DFT results

Mg1 Pt2 Ta1 (space group P4/mmm)
functional: HSE03+SOC
calculated bandgap: 0.00 eV

O3 Pt1 Sr1 (space group Imma)
functional: r2SCAN0
calculated direct band gap: 2.322 eV

NaAg3HfS4 (space group P-43m)
functional: r2SCAN
CBM effective mass: 0.34 m0

Ag1 Au1 Cu1 La1 (space group R3m)
functional: r2SCAN+SOC
V/N: 21.7 A^3/atom

In1 La3 S1 (space group Pm3̄m)
functional: HSE06
formation energy: -1.10 eV atom⁻¹

Nb5 Pt1 (space group Cmmm)
functional: PBEsol
V/N: 17.0 A^3/atom

Mg2 O1 S1 (space group Cm)
functional: PBEsol
formation energy: -1.95 eV atom⁻¹

Hg1 Mg1 Te2 (space group I4̄2d)
functional: PBEsol
V/N: 33.9 A^3/atom

Y1 Zn2 Zr1 (space group P4/mmm)
functional: MS1
density of states within about 0.2 eV of the Fermi energy: 0.749 states/eV per atom
average electron speed at the Fermi level: 2.682 10⁵ m/s

LiCdP (space group P63mc)
functional: r2SCAN
CBM effective mass: 0.09 m0

Al1 Ga3 N3 Sb1 (space group Cm), +2.4% biaxial strain parallel to (001), zero out-of-plane strain
functional: r2SCAN
density of states within about 0.2 eV of the Fermi energy: 0.023 states/eV per atom
elastic strain energy: 15.08 meV per atom
average in-plane normal stress (+ tensile, − compressive): 6.579 GPa

Ti3Pd2 (space group I4/mmm)
functional: HSE06
calculated bandgap: 0.00 eV

K4 Pt2 S1 Se3 (space group C2)
functional: r2SCAN+SOC
formation energy: -1.07 eV atom⁻¹

Ba1 C2 Co2 (space group I4/mmm)
functional: HSE06
V/N: 13.1 A^3/atom

CrAg8 (space group I4/mmm)
functional: PBEsol
formation energy: 0.14 eV atom⁻¹

MnCoPtAl (space group F-43m)
functional: HSE06
K0: 152 GPa

half-Heusler HfPtGe (space group F-43m)
functional: rev-vdW-DF2
mh* (harmonic average over directions): 0.299 m0

Hg4 Mg2 S1 Se5 (space group Cm), (100) in-plane biaxial strain of -0.75%
functional: PBEsol
elastic strain energy: 0.625 meV per atom
average in-plane normal stress (+ tensile, − compressive): -0.488 GPa

Ba1 Ca2 I8 Sr1 (space group Immm)
functional: r2SCAN
V/N: 47.8 A^3/atom

GaBP2 (space group P3m1), -1% uniaxial strain along [1-100]
functional: r2SCAN
elastic strain energy: 1.066 meV per atom
stress along the uniaxial loading direction (positive for tension): -2.137 GPa

Mg4Mn4Sn3Ge (space group I4mm)
functional: LDA
magnetization M: 1.05 μ_B/atom

Mo4 Nb3 Ti2 (space group P3̄m1)
functional: r2SCAN
electrical resistivity at 300 K: 31.0 micro-ohm cm

C1 La1 Mo2 Si2 (space group P4/mmm), [110] axis strained uniaxially by +2.4%
functional: PET-OMAD-S (machine-learned potential)
remark: without LO-TO splitting
maximum zone-center phonon frequency (no LO-TO splitting): 562 1/cm

Ti3WAl2 (space group P4/mmm)
functional: PET-MAD-S 1.6 (machine-learned potential)
remark: without LO-TO splitting
maximum zone-center phonon frequency (no LO-TO splitting): 339 1/cm

S3 Si1 Tl1 (space group P3̄1m), (0001) in-plane biaxial strain of +1.5%
functional: r2SCAN+D3(BJ)
V/N: 23.2 A^3/atom

Cd2 Ga1 In3 O8 (space group R3̄m)
functional: PET-OMAD-S (machine-learned potential)
arithmetic mean of the Voigt and Reuss shear moduli: 39.07 GPa
VRH-averaged elastic modulus E: 107.4 GPa
C11: 210.0 GPa
C12: 130.6 GPa
C13: 98.22 GPa
C33: 209.4 GPa

PtPdSe4 (space group P21/c), +4.5% biaxial strain in the (001) plane
functional: rVV10
lowest zone-centre optic mode frequency (negative when imaginary): 33.44 1/cm

FeSi-type RuSi (space group P213), -3% biaxial strain in the (111) plane, other dimensions held
functional: GAM
remark: without LO-TO splitting
maximum zone-center phonon frequency (no LO-TO splitting): 526 1/cm

Hf1 Na2 Rb2 S4 (space group C222)
functional: HSE06
formation energy: -1.43 eV atom⁻¹

Se2 Sn1 (space group P6₃/mmc)
functional: r2SCAN
remark: doubtful: it includes the strain energy of another functional's geometry
energy difference ΔE with respect to the octahedral 1T phase: 282.2 meV per atom

Ba1 Mg2 P2 (space group P3̄m1)
functional: r2SCAN
lowest zone-centre optic mode frequency (negative when imaginary): 105.5 1/cm
mean κ_lat (T = 300 K): 6.902 W/m·K
basal-plane (⊥ c) lattice thermal conductivity at T = 300 K: 7.539 W/m·K
average κL at 300 K (isotopically pure): 7.018 W/m·K

Cu1 Fe1 Ni2 (space group P4/mmm)
functional: r2SCAN+rVV10
magnetization M: 1.00 μ_B/atom